Computed values

With DFT-PBE, we obtain for a BaIr2Al2(100) slab (P4/nmm) a surface energy of 1.13 J/m2.
Calculations on a Li2BaI4(111) slab (Pnma) with r2SCAN+rVV10 (remark: perhaps lowered by a distortion) yield a surface energy of 0.28 J/m2.
With r2SCAN+rVV10, we obtain for the (001) surface of CsPd2P2 (I4/mmm) (another cut) a surface energy of 0.67 J/m2.
Calculations on a La2SbO2(100) slab (I4/mmm) with r2SCAN+rVV10 yield a surface energy of 0.89 J/m2.
Calculations on a Hf2IrPt4Au(10-10) slab (P-62m) with DFT-r2SCAN yield a surface energy of 2.02 J/m2.
Calculations on a BaPt3(0001) slab (R-3m) (another cut) with DFT-r2SCAN yield a surface energy of 1.00 J/m2.
Calculations on a BaCuP(10-12) slab (P63/mmc) with DFT-r2SCAN yield a surface energy of 0.64 J/m2.
With DFT-r2SCAN, we obtain for the (01-18) surface of OsPt3B (R-3m) a surface energy of 1.94 J/m2.
Calculations on the (110) surface of YThRu2 (Pm-3m) with r2SCAN+rVV10 yield a surface energy of 1.60 J/m2.
With DFT-PBE, we obtain for a Th2Al(110) slab (I4/mcm) a surface energy of 1.29 J/m2.
Calculations on a Cs2Pt3Tl5(0001) slab (P6/mmm) with DFT-r2SCAN yield a surface energy of 0.02 J/m2.
With DFT-r2SCAN, we obtain for a LaNi2Si2(101) slab (I4/mmm) (no spin) a surface energy of 1.44 J/m2.
Calculations on an Yb3GeO(121) slab (Pnma) with r2SCAN+rVV10 yield a surface energy of 1.22 J/m2.
Calculations on a K3W2Co4As6(105) slab (Immm) with DFT-r2SCAN yield a surface energy of 0.67 J/m2.
With r2SCAN+rVV10, we obtain for a Zr2TlN(10-12) slab (P63/mmc) a surface energy of 1.84 J/m2.
With DFT-r2SCAN, we obtain for a BaPdP(10-12) slab (P63/mmc) a surface energy of 0.71 J/m2.
With r2SCAN+rVV10, we obtain for a ThRu2P2(001) slab (I4/mmm) a surface energy of 1.58 J/m2.
With DFT-r2SCAN, we obtain for the (001) surface of ThCr2Si2-type SrCo2Si2 (I4/mmm) (no spin) a surface energy of 1.16 J/m2.
Calculations on a ZnBe2O3(310) slab (Cmc21) with DFT-r2SCAN yield a surface energy of 1.37 J/m2.
With r2SCAN+rVV10, we obtain for a D022 NbNi3(101) slab (no spin) a surface energy of 3.31 J/m2.
Calculations on the (001) surface of YbCo2Ge2 (I4/mmm) (another cut, no spin) with DFT-r2SCAN yield a surface energy of 1.46 J/m2.
With DFT-PBE, we obtain for a LaZrOs4(10-10) slab (P63mc) a surface energy of 1.84 J/m2.
Calculations on the (101) surface of BaNiP (Pnma) (no spin) with DFT-r2SCAN yield a surface energy of 0.72 J/m2.
With DFT-r2SCAN, we obtain for a HfIr2Pt(0001) slab (P-3m1) a surface energy of 2.41 J/m2.
Calculations on the (10-10) surface of SrRh3B2 (P6/mmm) with DFT-PBE yield a surface energy of 1.59 J/m2.
Calculations on the (331) surface of ThNH (F-43m) with r2SCAN+rVV10 (remark: may be polar) yield a surface energy of 1.57 J/m2.
With DFT-PBE, we obtain for a Hg7In2Te10(001) slab (P-4m2) a surface energy of 0.01 J/m2.
With r2SCAN+D4, we obtain for a germanium diiodide(11-20) slab (R-3) a surface energy of 0.14 J/m2.
Calculations on an AcRhAlSi2(101) slab (I4mm) with DFT-r2SCAN yield a surface energy of 1.42 J/m2.
Calculations on a wurtzite indium nitride(11-20) slab with r2SCAN+rVV10 yield a surface energy of 1.72 J/m2.
Calculations on a neodymium oxyselenide(001) slab (I4/mmm) with DFT-r2SCAN (remark: may be polar) yield a surface energy of 2.02 J/m2.
Calculations on a CaLa2Ir3Sn3(031) slab (Amm2) with DFT-PBE yield a surface energy of 1.03 J/m2.